Simulation summary

formula  symmetry  case  method  remark  result
free-standing (111) slab of polar orthorhombic (Pca21) ZrO2 with 6 cation layers  -  polar axis c, with 1 × (OH⁻ added on the positive face and H⁺ added on the negative face), doped with 1 Ge for Zr per 46 Å² cell, dopants in the outermost cation layer at the polarization's positive face  r2SCAN on r2SCAN+rVV10 geometries  the same calculation in r2SCAN+rVV10 missed its lab check  ΔE_seg(Ge) relative to the middle of the film, < 0 if favorable -0.585 eV per Ge
added chlorine atom in amorphous Ta75Si25  -  in one cell, at the highest saddle of the easiest endless path, with nearby atoms Ta 2.33, Ta 2.34, Ta 2.40, Ta 2.41, Ta 2.95 Å away, without zero-point energy  r2SCAN meta-GGA  not checked against measurements; a most stable site has a host atom moved to another place, and a lower one may have been missed; for H in metallic glasses such barriers are mostly above the measured ones; a learned potential made the glass  diffusion energy barrier 2.19 eV
solid Pb2(hmds)2(OiPr)2  -  1 formula unit per primitive cell of the P-1 molecular crystal  rev-vdW-DF2  -  D_calc 1.809 g/cm^3; lowest optic mode frequency at the Brillouin-zone centre 28 cm⁻¹
clean InP(110) surface  -  surface P atom (bonded to 3 In, and to Ti of the adsorbate; 0.3 Å below the adsorbate-free surface's top heavy atom) beside the adsorbed product of the step TiCl4 → TiCl3* + Cl*, at a coverage of 0.68/nm²  PBEsol ΔSCF on r2SCAN+rVV10 geometries  its lab check passed, but had no case like this; the product may have lower forms  P 2p3/2 binding energy (referenced to the vacuum level of the adsorbate-free surface, calibrated to one measured line) 133.79 eV; P 2p3/2 CLS relative to the substrate component 0.28 eV
sinoite (Si2N2O)  -  Al diffusing interstitially, path: the lowest for long-range travel along one line, charge +3  HSE06 hybrid DFT  not checked against measurements  migration energy 0.73 eV; activation volume for migration (positive when the barrier increases with pressure) 13.9 Å^3; ∂Em/∂ε_biax in the (001) plane, tensile strain positive -170 meV/%; slope of the hopping barrier versus tensile strain for uniaxial loading along [100] 74 meV/%
gaseous MoCp(OMe)  -  name: (cyclopentadienyl)(methoxo)molybdenum  binary-encounter-Bethe (BEB) theory on G0W0 levels//ωB97X-D3(BJ)  not checked against measurements  total electron ionization cross section at 50 eV 23.7 Å²; total electron ionization cross section at 70 eV 24.6 Å²; total electron ionization cross section at 100 eV 23.7 Å²; total electron ionization cross section at 200 eV 18.7 Å²; total electron ionization cross section at 500 eV 10.9 Å²; total electron ionization cross section at 1000 eV 6.62 Å²
polar orthorhombic ZrO2 (space group Pca2_1) with 6.25% of the cations replaced by La and 6.25% by Ta  -  (001) film, -2% biaxial strain, Zr28La2Ta2O64 SQS cell, homogeneous polarization switching via Pbcm with O crossing the cation planes  r2SCAN meta-GGA  the same calculation in r2SCAN+rVV10 missed its lab check; real films switch at far lower fields  forward intrinsic coercive field (maximum-slope estimate from the switching path) 13.8 MV/cm; Ec,int from the path's maximum slope, backward direction 12.8 MV/cm
gaseous ZnEt(tBu)  -  name: (tert-butyl)(ethyl)zinc  binary-encounter-Bethe (BEB) theory on G0W0 levels//ωB97X-D3(BJ)  not checked against measurements  total electron ionization cross section at 70 eV 21.2 Å²; total electron ionization cross section at 100 eV 20.8 Å²; total electron ionization cross section at 200 eV 16.8 Å²; total electron ionization cross section at 500 eV 10.2 Å²; total electron ionization cross section at 1000 eV 6.33 Å²
zinc-blende GaAs  F-43m  Si on As's site next to Si on As's site, charge -1, spin 1/2, about C2v symmetry, nucleus: Ga with 2 Si at 2.43 to 2.44 Å and 2 As at 2.46 Å, 2.43 Å from the atom with the most spin  HSE06 hybrid DFT  probably depends on the cell's size; the isotropic part lacks core polarization  ⁶⁹Ga principal hyperfine coupling constant (smallest in magnitude) -49.4 MHz; intermediate-magnitude principal value of the ⁶⁹Ga hyperfine tensor -160 MHz; ⁶⁹Ga A-tensor eigenvalue of largest magnitude -161 MHz
the aqueous oxidation of the Ge-Ge bond of Ge(SiH3)2(OH)-GeH3 (a cluster model of SiGe) by peracetic acid  -  3 further explicit waters, etchant at 1 mol/L, one-step oxidation  ωB97M-V/SMD//B3LYP-D4  this method missed its lab check; the change with temperature is unreliable; ωB97M-V's barriers for Ge and SiGe are far above those from measured etch rates  log10 of the per-bond transition state theory rate in s⁻¹ at 80 °C in 1 M etchant -7.1
β-Ga2O3(-201) capped with amorphous Al2O3  -  O atom (bonded to 3 Ga at 1.87 to 1.99 Å; 2.9 Å from the defect's centre; 3.1 Å into the β-Ga2O3 from the interface) at an O vacancy (charge +2; 3.1 Å into the β-Ga2O3 from the interface) in a stack  r2SCAN ΔSCF on HSE06 geometries  atoms' shifts narrowly missed their lab check; one small model of the interface; the glass has partly ordered  O 1s core-level shift (CLS) relative to the mean line inside the defect-free β-Ga2O3 0.68 eV
α-cristobalite SiO2(101) with 4.9 single silanols per nm²  -  band of the O-H stretch of OH bonded to Hf (one mode per cell) at the reacting site before the step O-HfCl2(OH)* + H2O → O-HfCl(OH)2* + HCl (earlier: HfCl4 binds at O-H and loses Cl as HCl, then H2O replaces the grafted group's Cl with OH, releasing HCl), 1.6 nm² cell  DFT (PBEsol)  not checked against measurements  infrared intensity per cell for polarization perpendicular to the surface 24 km/mol